1. MoIr3 [P63/mmc]: HSEsol density of states within about 0.4 eV of the Fermi energy 0.492 states/eV per atom
2. SrMo6Se8 [R-3]: HSE06 density of states within about 0.4 eV of the Fermi energy 0.309 states/eV per atom
3. Co3Pd2CuSe8 [R3m], neutral Co antisite on the Se site (CoSe) (next to 2 Co, 1 Cu and 1 Pd), 28-atom cell: GGA-PBEsol density of states within about 0.4 eV of the Fermi energy 0.569 states/eV per atom, spin polarization near EF -20.52 %, net spin magnetization integrated over the cell 2.513 μB, maximum spin magnetic moment on a single atom 1.879 μB
4. Gd2Au2Sn [P4/mbm]: r²SCAN density of states within about 0.4 eV of the Fermi energy 0.474 states/eV per atom, spin polarization near EF -6.86 %, maximum spin magnetic moment on a single atom 7.117 μB
5. W2B [I4/mcm], Al incorporated on the W sublattice (AlW), 1 in 16: r2SCAN+SOC density of states within about 0.4 eV of the Fermi energy 0.429 states/eV per atom
6. Ti4Nb4Rh [I4/mmm], Ta incorporated on the Nb sublattice (TaNb), 1 in 12: HSE06 density of states within about 0.4 eV of the Fermi energy 1.028 states/eV per atom
7. CoPt3Se8 [R-3m], Pd incorporated on the Pt sublattice (PdPt), 8.33% Pd: HSE06 density of states within about 0.4 eV of the Fermi energy 0.240 states/eV per atom
8. CaNiSi3 [I4mm], neutral Si vacancy (VSi) (5-fold site), 25-atom cell: r2SCAN+rVV10 density of states within about 0.4 eV of the Fermi energy 0.263 states/eV per atom
9. TaMoS3Se [R3m], Br incorporated on the Se sublattice (BrSe), 1 in 4: r2SCAN+D3(BJ) density of states within about 0.4 eV of the Fermi energy 0.397 states/eV per atom
10. Nb2W4C3N3 [P3m1], Ta incorporated on the Nb sublattice (TaNb) (next to 6 C), 25% Ta: LDA density of states within about 0.4 eV of the Fermi energy 0.273 states/eV per atom
11. Cr2Nb2C3Si [P3m1]: LDA density of states within about 0.4 eV of the Fermi energy 0.764 states/eV per atom, spin polarization near EF 26.11 %, maximum spin magnetic moment on a single atom 1.528 μB
12. Ba7Al13 [P-3m1], K incorporated on the Ba sublattice (KBa) (site 2 of 4), 1 in 14: HSE06 (remark: doubtful: this method may have relaxed the cell to another structure than the given one) density of states within about 0.4 eV of the Fermi energy 0.331 states/eV per atom
13. Sc2Ru12P7 [P-6], S incorporated on the P sublattice (SP) (7-fold site), 1 in 14: HSEsol density of states within about 0.4 eV of the Fermi energy 0.268 states/eV per atom
14. La3AgAl3Ge2 [P31m], neutral interstitial Al (Al_i), 27-atom cell: LDA density of states within about 0.4 eV of the Fermi energy 0.469 states/eV per atom
15. LaY14Zr [P4/mmm]: LDA density of states within about 0.4 eV of the Fermi energy 1.608 states/eV per atom
16. TiPtSi [P6_3mc], neutral Ti antisite on the Si site (TiSi), 36-atom cell: r²SCAN density of states within about 0.4 eV of the Fermi energy 0.479 states/eV per atom
17. Cu2In [Fd-3m], neutral B interstitial defect (B_i), 24-atom cell: vdW-DF2 density of states within about 0.4 eV of the Fermi energy 0.228 states/eV per atom
18. NbNiSn [P6_3/mmc], neutral Sn vacancy (VSn), 36-atom cell: HSE06 density of states within about 0.4 eV of the Fermi energy 0.490 states/eV per atom
19. Pt5PbSi [P4/mmm]: TM density of states within about 0.4 eV of the Fermi energy 0.227 states/eV per atom
20. RuCuCo2Al4 [I4/mmm], neutral Cu-on-Ru antisite, 32-atom cell: GGA-PBEsol density of states within about 0.4 eV of the Fermi energy 0.414 states/eV per atom
21. LaIr4B4 [P4_2/n], neutral B vacancy (VB), 36-atom cell: r2SCAN+SOC density of states within about 0.4 eV of the Fermi energy 0.353 states/eV per atom
22. CaPt7Sb2P2 [I4/mmm], In substituting for Sb, 1 in 4: r2SCAN+SOC density of states within about 0.4 eV of the Fermi energy 0.343 states/eV per atom
23. Ti8C5 [R-3m], Cl incorporated on the C sublattice (ClC) (site 2 of 3), 20% Cl: SCAN density of states within about 0.4 eV of the Fermi energy 0.493 states/eV per atom
24. HfNbCuSi2 [C2/m], Ta incorporated on the Nb sublattice (TaNb), 1 in 6: r²SCAN density of states within about 0.4 eV of the Fermi energy 0.252 states/eV per atom
25. Si6GeSn5 [Cm], neutral Si vacancy (site 4 of 6), 36-atom cell: HSE06 density of states within about 0.4 eV of the Fermi energy 0.146 states/eV per atom
26. WTiMo2Se8 [Pmm2], neutral Mo interstitial, 24-atom cell: optB88-vdW (remark: doubtful: the average over energy may be far from the value at the Fermi level itself, and can even change the other way) density of states within about 0.4 eV of the Fermi energy 0.121 states/eV per atom
27. Ti2ZnAl [P4/mmm], neutral Ti antisite on the Zn site (TiZn), 32-atom cell: HSE06 density of states within about 0.4 eV of the Fermi energy 0.701 states/eV per atom
28. Ti4N2PSb [P-6m2], O incorporated on the P sublattice (OP), 1 in 4: v2-sregTM density of states within about 0.4 eV of the Fermi energy 0.561 states/eV per atom
29. perovskite LaNiO3 [R-3c]: r2SCAN+rVV10 density of states within about 0.4 eV of the Fermi energy 0.276 states/eV per atom
30. BaFeAl3 [Pm-3m], neutral Al antisite on the Fe site (AlFe), 35-atom cell: HSE06 density of states within about 0.4 eV of the Fermi energy 0.239 states/eV per atom
31. ZrTi3N2 [Amm2]: LDA density of states within about 0.4 eV of the Fermi energy 0.556 states/eV per atom
32. LaRh3In4 [Im-3m]: GGA-PBEsol density of states within about 0.4 eV of the Fermi energy 1.163 states/eV per atom, largest normal-mode wavenumber at the simulation cell's Brillouin-zone center 232.3 cm⁻¹